Calculated properties

- ordered TiGe<sub>0.5</sub>Si<sub>1.5</sub> (Pmmn, #59): DFT (r2SCAN) elastic compliance S<sub>11</sub> at 0 K 4.41 1/TPa, elastic compliance S<sub>22</sub> at 0 K 3.89 1/TPa, elastic compliance S<sub>33</sub> at 0 K 6.51 1/TPa, elastic compliance S<sub>12</sub> at 0 K -1.14 1/TPa, elastic compliance S<sub>13</sub> at 0 K -1.12 1/TPa, elastic compliance S<sub>23</sub> at 0 K -1.01 1/TPa
- GaGeAsS (P3m1): r2SCAN + SOC (remark: The undoped crystal's own electrons and holes change the coefficient by 10 μV/K or more up to 10¹⁸ per cm³ at 900 K, and the second set's often at heavier doping and lower temperature too. Those values hang on the gap, and on giving electrons and holes the same relaxation time. r2SCAN usually makes a gap too narrow. HSE06 gives these bands a gap of 1.50 eV) undoped Seebeck coefficient at 600 K in the density-of-states scattering model 233 μV/K, undoped Seebeck coefficient at 900 K in the density-of-states scattering model 248 μV/K
- AuAgBa<sub>4</sub>O<sub>6</sub> (Cmcm, #63), at 600 K: DFT (r2SCAN) size of cubic forces relative to harmonic forces in per cent for classical thermal motion 27, percentage contribution of four-phonon processes to the scattering of heat-carrying phonons 16, percentage of lattice thermal conductivity from wave-like tunnelling 27
- Nd4Cu2O7 (C2/m), at 300 K: DFT (r2SCAN) median speed of heat-carrying phonons along the highest-κ direction 2.3 km s⁻¹, median lifetime of heat-carrying phonons along the direction of highest thermal conductivity 2.3 ps